Crystal  Symmetry  Theory  Remark  Heat of formation [eV/atom]
ZrHfPb2O6  P4/mmm  r2SCAN  doubtful: it includes the strain energy of another functional's geometry  -2.8
Cd6SSe5  Cm  PET-OMAD-S+D3(BJ) (machine-learned potential)  -  -0.5
WTiO5  Pmn2_1  PBE  -  -2.5
Ni3Co4Mn  P-4m2  PBEsol  -  0.0
AlIn4P3Sb2  R3m  PBEsol  -  -0.1
Al2CuIrNi2  P-4m2  MACE-MPA-0 (machine-learned potential)  -  -0.1
AgLiH2O2  Pma2  PBEsol  -  -1.0
Ru2NiSi6  Immm  PBE  -  -0.4
Ge2Bi2Se2Te3  Cm  PBEsol  -  -0.2
ZnPbH4  P4/mmm  AM05  doubtful: it relaxed to a cell whose proportions differ from the given one's by over 8%  0.5
ZrSnSr2O6  P4/mmm  PBE  doubtful: it includes the strain energy of another functional's geometry  -2.8
Fe4Ho2Si5  Ibam  PBE  -  -0.4